F6 Mg1 Sn1 (P312, No. 149) was studied in DFT (PBEsol), where its mean atomic volume equals 13 Å^3/atom.
Ba1 O3 Pb1 (R-3, No. 148) was studied in r2SCAN meta-GGA, where its total (electronic + ionic) dielectric constant equals 14.
Cs2RbKClF3 (Pm) was studied in DD-RSH-CAM, where its theoretical band gap equals 9.4 eV.
Within MS2, Se4 Si3 (Pbam, No. 55) (-0.8% uniaxial strain along [010]) is found to have a theoretical band gap of 0.0 eV.